First-principles data

With r2SCAN+U+rVV10, we obtain for Rb2MoBr5Cl [Fmm2] a mean electron mass of 1.40 m_e.

With r2SCAN meta-GGA, we obtain for SnGaPd [Pnma, No. 62] an energy of formation of -0.3 eV/atom.

Calculations on PaDy3Rb3S8 [R-3m, No. 166] with r2SCAN+rVV10 yield an electrons per atom (filled shells, S 3p) of 4.8 and a band centre from the valence band top (filled shells, S 3p) of -3.51 eV.

With r2SCAN+rVV10, we obtain for TlLi2PSe4 [I-42m, No. 121] a field gradient Vzz (P) of -0.36 ×10²¹ V/m², a field gradient's asymmetry (P) of 0.00, a field gradient Vzz (Se) of 46.7 ×10²¹ V/m² and a field gradient's asymmetry (Se) of 0.05.

With r2SCAN meta-GGA, we obtain for ZrScAsP [P4/mmm, No. 123] a reflectance (450 nm) of 38 %, a reflectance (550 nm) of 37 %, a reflectance (633 nm) of 34 % and a reflectance (650 nm) of 35 %.

Calculations on MnTlBr3 [Pnma, No. 62] with r2SCAN+U+rVV10 shifted to the HSE06 gap yield a refractive index at long wavelengths of 2.12, an electronic permittivity of 4.51, a refractive index at 589 nm of 2.20, a birefringence at long wavelengths of 0.010, a birefringence at 589 nm of 0.011 and a Abbe number of 20.

Calculations on CoCrNb [Amm2, No. 38] with r2SCAN meta-GGA yield a mean Bader basin volume (Nb) of 14.6 Å³, a mean Bader basin volume (Cr) of 12.2 Å³ and a mean Bader basin volume (Co) of 13.3 Å³.

Calculations on KUSiO6H [P2_1, No. 4] with r2SCAN meta-GGA yield a hole mass (along b) of 2.0 m_e, a hole mass (at 5° from the normal to the ab plane) of 2.2 m_e and a hole mass (at 5° from a) of 3.8 m_e.

With r2SCAN + spin-orbit coupling, we obtain for InScBr4 [C2/m, No. 12] a valence spin splitting of 0.00 meV, a valence spin splitting coefficient α of 0.00 eV Å, a conduction spin splitting of 0.00 meV and a conduction spin splitting coefficient α of 0.00 eV Å.

With r2SCAN meta-GGA, we obtain for Y8GeSe4S3 [R-3m, No. 166] an energy of formation of -2.0 eV/atom.

Calculations on Al2CuO4 spinel with r2SCAN meta-GGA yield an interband ε2 (3 eV) of 1.6 and an interband ε2 (5 eV) of 0.48.

With r2SCAN meta-GGA, we obtain for ZnAgCu2 [Cmcm, No. 63] a states at the Fermi level of 0.25 per eV per atom.